Calculated properties

According to PBEsol+D3, a nanosheet of SbGaSe2Te (R3m) (N = 2 layers) (remark: doubtful) has a workfunction of 4.3 eV.
At the PBEsol level, CoPdGeSi (P21) shows an a-axis lattice constant of 4.694 Å, a unit-cell parameter b of 4.691 Å, a unit cell dimension c of 4.720 Å, a density of 8.502 g/cc, a ⟨d_NN⟩ of 2.402 Å and an interaxial angle β in the conventional cell of 90.56 degrees.
At the PET-MAD-S 1.6 (machine-learned potential) level, BaPtSb (P-6m2) shows a mean atomic volume of 30 Å3/atom.
At the PBE+D3(BJ) level, Sb substituting for Te in WVS2Te2 (P-6m2) (25% Sb) shows a DOS within ~0.4 eV of E_F of 0.411 states/eV per atom, a spin polarisation of the electronic states near the Fermi level of -10.20 %, a net magnetic moment of the simulation cell (spin only) of 0.870 μ_B and a maximum site-projected spin moment of 0.649 μ_B.
At the LDA level, a (11-20) slab of Ga2PSb (P3m1) (film thickness 6.1 Å) shows an ionization potential (IP) of 5.2 eV.
At the PBEsol level, Fe substituting for Ti in Pb2HfTiO6 (Pmm2) (1 in 4) shows an a-axis lattice constant of 4.050 Å, a unit-cell parameter b of 7.887 Å, a unit cell dimension c of 4.174 Å, a ⟨d⟩ from the doped site to its 5 NNs of 1.938 Å and a relative variation of the volume per atom of -0.559 %.
At the PBE level, a (100) slab of C49 titanium disilicide (Cmcm) (film thickness 7.0 Å) shows a DOS within ~0.2 eV of E_F of 0.602 states/eV per atom.
At the AM05 level, a (001) slab of CuAuSn (slab thickness of about 13 Å) shows a workfunction of 4.4 eV.